Calculated properties

| formula | symmetry | functional | enthalpy of mixing ΔH<sub>mix</sub> from the R3m end members Ga<sub>3</sub>AlN<sub>2</sub>P<sub>2</sub> and In<sub>3</sub>AlN<sub>2</sub>P<sub>2</sub> [meV/atom] |
|---|---|---|---|
| In2GaAlN2P2 | Pm | PET-OMAD-S (machine-learned potential) | -10.21 |